Computed values

Cu3Au-type Ag3Au, (111) facet, slab: large / DFT-r2SCAN / H adsorption energy (r2SCAN): 0.168 eV